Computed values

Formula & Space group & System & Functional & Remark & Result \\
\hline
Ni$_3$Mo & P6$_3$/mmc & W dopant on a Mo site, 1 in 6 & AM05 & - & density of states within about 0.4 eV of the Fermi energy 1.066 states/eV per atom \\
Au2CuIn & I4/mmm & (100) surface, 4.2 Å film & BEEF-vdW & doubtful: it includes the strain energy of another functional's geometry & surface energy 0.60 J m-2 \\
YGe$_2$TaO$_8$ & I$\bar{4}$ & neutral Ge vacancy (site 2 of 2), 24-atom cell, from the pure elements & r2SCAN & - & E$_{form}$ 10.66 eV \\
CoTeI & P2$_1$/m & sheet, 2 layers & LDA & - & E$_{vac}$ − E$_{VBM}$ 4.94 eV \\
Al$_2$ZnW & I4/mmm & Ga dopant on an Al site, 1 in 18 & HSE06 & - & density of states within about 0.4 eV of the Fermi energy 0.054 states/eV per atom \\
Ti2PdCu2Zn2 & R-3m & (10-11) surface, 3.6 Å film & HSE06 & - & net magnetization 0.42 μB/atom \\
Al$_2$B$_5$N$_7$ & R3m & Zn dopant on a B site (site 2 of 5), 20% Zn & r²SCAN+D4 & doubtful: the moment doesn't fit the electron count, so bands are partly filled on this k-mesh & cell spin magnetic moment 0.719 Bohr magnetons; maximum spin magnetic moment on a single atom 0.452 Bohr magnetons \\
Sn$_2$Nb & I4/mmm & (001) face, 9.3 Å film & HSE06 & doubtful: it includes the strain energy of another functional's geometry & surface energy 1.15 J m-2 \\
La$_8$As$_4$PSe$_3$ & R$\bar{3}$m & - & r2SCAN & - & density of states within about 0.4 eV of the Fermi energy 0.339 states/eV per atom \\
Pt$_2$Sn$_2$S$_3$Se$_5$ & P3m1 & - & r²SCAN+rVV10 & - & density of states within about 0.4 eV of the Fermi energy 0.139 states/eV per atom \\
Au$_2$Yb & I4/mmm & - & PBEsol & - & density of states within about 0.2 eV of the Fermi energy 5.060 states/eV per atom; mean magnitude of the group velocity on the Fermi surface 0.572 10⁵ m/s \\
MgZnO2 & I41/amd & (001) surface, 10.6 Å film & r2SCAN & - & mean nearest-neighbor separation 2.095 angstrom; slab thickness between the outermost nuclei 8.613 angstrom; closest atom–atom distance 2.069 angstrom \\
Cu$_2$MnMgS$_4$ & I$\bar{4}$2m & In dopant on a Cu site, 1 in 8 & LDA & - & density of states within about 0.4 eV of the Fermi energy 0.342 states/eV per atom; spin polarization around the Fermi energy 91.46 %; cell spin magnetic moment 14.01 Bohr magnetons; maximum spin magnetic moment on a single atom 3.438 Bohr magnetons \\
Sn$_2$Ge$_3$Se$_4$Te & Cm & (010) face, 8.2 Å film & HSE06 & - & calculated bandgap 1.13 eV \\
NbLiTe$_2$ & P6$_3$/mmc & Ti dopant on a Nb site, 1 in 8 & HSE06 & - & calculated width of the largest electronic gap close to E$_F$ 0.608 eV; calculated HOMO-LUMO gap 0.000 eV \\
MoTi$_5$ & P$\bar{1}$ & (001) face, 6.6 Å film & optPBE-vdW & doubtful: it includes the strain energy of another functional's geometry & surface energy 1.88 J m-2 \\
PdPtCo$_3$ & R3m & (11$\bar{2}$0) face, 6.6 Å film & PBEsol & - & electron work function 4.75 eV \\
Cd$_6$Se$_5$Te & P31m & (10$\bar{1}$0) face, 6.5 Å film & N12 & - & E$_{vac}$ − E$_{VBM}$ 5.47 eV \\
Ta$_2$HfC$_2$ & Immm & (010) face, 4.3 Å film & PBEsol & - & surface energy 2.63 J m-2 \\
KNaSmNbO5 & P4/nmm & (100) surface, 5.6 Å film & PBEsol & - & surface energy 0.74 J m-2 \\
AlSnS2 & R-3m & (11-20) surface, 8.6 Å film & SCAN+rVV10 & - & calculated bandgap 0.00 eV \\
Al$_2$Ga$_4$Ca$_3$ & C2/m & - & HSE06 & - & density of states within about 0.4 eV of the Fermi energy 0.313 states/eV per atom \\
zircon-type VScO$_4$ & - & Li dopant on a Sc site, 1 in 6 & r2SCAN & - & cell length a 6.791 angstrom; c 6.136 angstrom; average distance from the dopant site to its 8 nearest neighbors 2.338 angstrom; change in average atomic volume 0.639 % \\
Ti$_4$Mg$_2$CN & P$\bar{3}$m1 & - & PBEsol & - & lowest zone-center optical phonon frequency (negative if imaginary) 54.48 cm⁻¹ \\
SrLa3Zn2 & P4/mmm & (101) surface, 14.5 Å film & PBEsol & - & surface energy 0.86 J m-2 \\
vysotskite (PdS) & P42/m & Al substituting for Pd (site 3 of 3), 1 in 16 & r²SCAN+rVV10 & - & substitutional energy -0.95 eV \\
ZrTiTa2Si8 & Amm2 & neutral Ti-on-Si antisite (next to 4 Si, 2 Ta and 2 Ti), 36-atom cell, from the pure elements & HSE06 & doubtful: it includes the strain energy of another functional's geometry & E$_{form}$ 0.35 eV \\
Sn$_2$CuAg$_5$ & Fmm2 & neutral Cu vacancy, 32-atom cell, from the pure elements & MACE-MPA-0 (machine-learned potential) & - & E$_{form}$ 0.06 eV \\
Cu2VS4 & P-42m & sheet, 2 layers & HSE06+D3(BJ) & - & electron work function 6.42 eV \\
Cd$_3$STe$_2$ & Imm2 & (010) face, 13.3 Å film & HISS+SOC & - & electron affinity χ 3.93 eV \\
NpI3 & Cmcm & - & rVV10 & - & average volume per atom 38.0 Å^3/atom \\
cubic IrK$_2$Br$_6$ & - & (111) face, 11.7 Å film & LDA & doubtful: it includes the strain energy of another functional's geometry & surface energy 0.16 J m-2 \\